r2SCAN run on Ni-for-Ti substitutional defect at the coincidence heterointerface between C54 TiSi2(001) and Si-terminated 3C-SiC(111), substituting on the most compressed Ti site, one solute atom per 0.59 nm², matched at 3:7 surface cells, rotated by 10.7°, SiC strained by 1.6% and 1%, with a the shortest axis and c the longest (remark: not checked against measurements; an idealized interface, with no sites tried inside the SiC) finished: segregation energy from a substitutional site in bulk TiSi2 (negative if bound) = -0.44 eV
PBEsol run on C54 TiSi2(001)/TaN(0001) (WC type, Ta-terminated) coincidence interface with P at a substitutional Ti site, one solute atom per 1.38 nm², matched at 7:19 surface cells, rotated by 4.2°, TaN strained by -1.2% and -1.8%, with a the shortest axis and c the longest (remark: not checked against measurements; an idealized interface, with no sites tried inside the TaN) finished: segregation energy from a substitutional site in bulk TiSi2 (negative if bound) (most stable site) = -3.27 eV
r2SCAN run on cobalt substituted for titanium at the (113) twin boundary in C54-structured TiSi2, substituting for Ti 2.0 Å from the boundary plane, one solute atom per 0.72 nm², with a the shortest axis and c the longest (remark: not checked against measurements) finished: segregation energy from a substitutional site in bulk TiSi2 (negative if bound) = -0.44 eV
r2SCAN run on substitutional Sb_Si at the coincidence-site interface of C54-structure TiSi2(001) with TiN(111) terminated by N, one solute atom per 1.38 nm², matched at 7:19 surface cells, rotated by 4.2°, TiN strained by -3.1% and -3.6%, with a the shortest axis and c the longest (remark: not checked against measurements; an idealized interface, with no sites tried inside the TiN) finished: segregation energy from a substitutional site in bulk TiSi2 (negative if bound) (most stable site) = -0.86 eV